Calculated properties

ilmenite-type zinc metatitanate (R-3) | the Bethe-Salpeter equation (on r2SCAN's bands) | binding energy of the lowest singlet exciton by the Bethe-Salpeter equation: 0.558 eV | height of the lowest singlet exciton above the lowest triplet: 138.1 meV | best-polarised oscillator strength of the first bright exciton: 0.4 per nm³ | total oscillator strength of the first bright exciton: 0.119 per nm³ | separation of the lowest singlet from the first that isn't dark: 14 meV | separation of the first bright exciton from the lowest singlet: 52 meV
strontium selenite (Pnma) | the Bethe-Salpeter equation (on r2SCAN's bands) | binding energy of the lowest singlet exciton by the Bethe-Salpeter equation: 1.269 eV | height of the lowest singlet exciton above the lowest triplet: 810.3 meV | best-polarised oscillator strength of the first bright exciton: 3.1 per nm³ | total oscillator strength of the first bright exciton: 1.04 per nm³ | separation of the lowest singlet from the first that isn't dark: 0.000 meV | height of the first bright exciton above the lowest singlet: 0.000 meV
Nb₆Mg₄O₁₉ (I23) | the Bethe-Salpeter equation (on r2SCAN's bands) | binding energy of the lowest singlet exciton by the Bethe-Salpeter equation: 0.526 eV | height of the lowest singlet exciton above the lowest triplet: 23.7 meV | best-polarised oscillator strength of the first bright exciton: 2.0 per nm³ | total oscillator strength of the first bright exciton: 2.03 per nm³ | separation of the lowest singlet from the first that isn't dark: 93 meV | height of the first bright exciton above the lowest singlet: 93 meV
SnO₅Se (C2/c), gap: G0W0 | the Bethe-Salpeter equation (on r2SCAN's bands) | binding energy of the lowest singlet exciton by the Bethe-Salpeter equation: 0.578 eV | height of the first bright exciton above the lowest singlet: 356 meV | separation of the lowest singlet from the first that isn't dark: 356 meV | total oscillator strength of the first bright exciton: 0.64 per nm³ | best-polarised oscillator strength of the first bright exciton: 1.9 per nm³ | height of the lowest singlet exciton above the lowest triplet: 157.0 meV
AlGaMgS₄ (I-4), gap: HSE06 | the Bethe-Salpeter equation (on r2SCAN's bands) | binding energy of the lowest singlet exciton by the Bethe-Salpeter equation: 0.349 eV | height of the first bright exciton above the lowest singlet: 0.000 meV | separation of the lowest singlet from the first that isn't dark: 0.000 meV | total oscillator strength of the first bright exciton: 1.90 per nm³ | best-polarised oscillator strength of the first bright exciton: 5.7 per nm³
arsenic pentasulfide (P2₁/c) | the Bethe-Salpeter equation (on r2SCAN's bands) | binding energy of the lowest singlet exciton by the Bethe-Salpeter equation: 0.745 eV | height of the first bright exciton above the lowest singlet: 254 meV | separation of the lowest singlet from the first that isn't dark: 37 meV | total oscillator strength of the first bright exciton: 0.19 per nm³ | best-polarised oscillator strength of the first bright exciton: 0.6 per nm³ | height of the lowest singlet exciton above the lowest triplet: 342.4 meV
ordered Sr₀.₇₅Ca₀.₂₅TiO₃ (C2) | the Bethe-Salpeter equation (on r2SCAN's bands) | binding energy of the lowest singlet exciton by the Bethe-Salpeter equation: 0.424 eV | height of the lowest singlet exciton above the lowest triplet: 34.0 meV
weberite strontium pyroantimonate, gap: G0W0 | the Bethe-Salpeter equation (on r2SCAN's bands) | binding energy of the lowest singlet exciton by the Bethe-Salpeter equation: 0.406 eV | height of the first bright exciton above the lowest singlet: 269 meV | separation of the lowest singlet from the first that isn't dark: 145 meV | height of the lowest singlet exciton above the lowest triplet: 87.0 meV
wurtzite-derived beryllium silicon nitride | the Bethe-Salpeter equation (on r2SCAN's bands) | binding energy of the lowest singlet exciton by the Bethe-Salpeter equation: 0.341 eV | height of the lowest singlet exciton above the lowest triplet: 27.2 meV | separation of the lowest singlet from the first that isn't dark: 4 meV
AsHS₂ (Pna2₁), gap: G0W0 | the Bethe-Salpeter equation (on r2SCAN's bands) | binding energy of the lowest singlet exciton by the Bethe-Salpeter equation: 0.712 eV | height of the first bright exciton above the lowest singlet: 0.000 meV | separation of the lowest singlet from the first that isn't dark: 0.000 meV | total oscillator strength of the first bright exciton: 0.18 per nm³ | best-polarised oscillator strength of the first bright exciton: 0.5 per nm³ | height of the lowest singlet exciton above the lowest triplet: 232.4 meV
Rb2U3O8(TeO3)2 (P-1) | the Bethe-Salpeter equation (on r2SCAN's bands) | binding energy of the lowest singlet exciton by the Bethe-Salpeter equation: 1.545 eV | height of the lowest singlet exciton above the lowest triplet: 843.8 meV | best-polarised oscillator strength of the first bright exciton: 0.311 per nm³ | total oscillator strength of the first bright exciton: 0.10 per nm³ | separation of the lowest singlet from the first that isn't dark: 153 meV | height of the first bright exciton above the lowest singlet: 304 meV